compound; space group; case; method; remark; result
C2FeY2; #12; spin polarisation off; LDA; -; density of states within about 0.2 eV of the Fermi level 0.829 states/eV per atom
Ru3Co3Ni; I4mm; -; HSE; doubtful: the run may have ended in a false, metastable or unconverged electronic or spin state; "density of states within about 0.2 eV of the Fermi level 0.420 states/eV per atom; spin polarisation near the Fermi level -26.57 %; largest spin moment on one atom 2.177 μB"
SSn; #187; -; r²SCAN; -; "density of states within about 0.2 eV of the Fermi level 0.206 states/eV per atom; mean Fermi velocity 7.151 10⁵ m/s"
IrNbV4; #216; lattice parameters set to NbV4Co values; GGA-PBEsol; -; density of states within about 0.2 eV of the Fermi level 1.250 states/eV per atom
Nb2PdSe6; #12; -0.5% (100) biaxial strain; r²SCAN; -; density of states within about 0.2 eV of the Fermi level 0.152 states/eV per atom
HfPd8; #139; -; GGA-PBEsol; -; "density of states within about 0.2 eV of the Fermi level 0.941 states/eV per atom; shear modulus (Hill average) 70.29 GPa; Young's modulus (Hill average) 188.8 GPa; elastic constant C11 318.1 GPa; elastic constant C12 112.0 GPa; elastic constant C13 173.9 GPa"
Sr2Zn3Al5; P-4m2; -; GGA-PBEsol; doubtful; density of states within about 0.2 eV of the Fermi level 0.346 states/eV per atom
La3Cd4; Immm; -; r²SCAN; doubtful; density of states within about 0.2 eV of the Fermi level 0.920 states/eV per atom
CGaV2 MAX phase; -; +1% (0001) biaxial strain; r²SCAN; -; "density of states within about 0.2 eV of the Fermi level 0.561 states/eV per atom; energy relative to the unstrained cell 2.306 meV/atom; mean in-plane stress, positive in tension 3.178 GPa"
Nb2PtTe6; #12; pressure: 2 GPa; LDA; -; density of states within about 0.2 eV of the Fermi level 0.263 states/eV per atom
Cu4IrTi; #216; +1.2% (001) biaxial strain; OFR2; -; density of states within about 0.2 eV of the Fermi level 0.799 states/eV per atom
Ni3Au; I4/mmm; on the lattice of Ni3Cu; r²SCAN; -; "density of states within about 0.2 eV of the Fermi level 1.256 states/eV per atom; spin polarisation near the Fermi level -76.53 %; largest spin moment on one atom 0.611 μB"
α-NbPd3; -; pressure: 8 GPa; GGA-PBEsol; -; "density of states within about 0.2 eV of the Fermi level 0.449 states/eV per atom; mean Fermi velocity 4.703 10⁵ m/s"
Al5RhZr; #123; -; AM05; -; density of states within about 0.2 eV of the Fermi level 0.325 states/eV per atom
DyO2Rb; #166; -; OFR2; doubtful: the average over energy may be far from the value at the Fermi level itself, and can even change the other way; density of states within about 0.2 eV of the Fermi level 1.062 states/eV per atom
Co4Pt3Mn2; C2/m; -2.4% biaxial strain in the (001) plane; r²SCAN; -; "density of states within about 0.2 eV of the Fermi level 0.594 states/eV per atom; spin polarisation near the Fermi level -47.72 %; largest spin moment on one atom 3.814 μB"
SbPSe; P4/nmm; -; HSE06+D3(BJ); doubtful; density of states within about 0.2 eV of the Fermi level 0.359 states/eV per atom
CoNi2Sn; #216; -; r²SCAN; -; "density of states within about 0.2 eV of the Fermi level 0.865 states/eV per atom; mean Fermi velocity 3.944 10⁵ m/s; spin polarisation near the Fermi level -53.21 %; largest spin moment on one atom 1.708 μB"
MnCu5As; P4/mmm; at 20 GPa; LDA; -; "density of states within about 0.2 eV of the Fermi level 0.571 states/eV per atom; spin polarisation near the Fermi level -34.02 %; largest spin moment on one atom 3.214 μB"
Co2Fe3MnPd4; #25; -; GGA-PBEsol; doubtful; "density of states within about 0.2 eV of the Fermi level 1.077 states/eV per atom; spin polarisation near the Fermi level -49.67 %; largest spin moment on one atom 2.955 μB"
A15 Cr3Ru; -; -; GGA-PBEsol; doubtful: the average over energy may be far from the value at the Fermi level itself, and can even change the other way; density of states within about 0.2 eV of the Fermi level 1.445 states/eV per atom
CoIrMnSn; #216; -; TPSS; -; "density of states within about 0.2 eV of the Fermi level 0.281 states/eV per atom; mean Fermi velocity 5.979 10⁵ m/s; spin polarisation near the Fermi level 83.99 %; largest spin moment on one atom 3.418 μB"
GeHf2Si2Ta; #65; -; optB88-vdW; -; density of states within about 0.2 eV of the Fermi level 0.479 states/eV per atom
Al2CuTi2; #107; -; GGA-PBEsol; -; density of states within about 0.2 eV of the Fermi level 0.672 states/eV per atom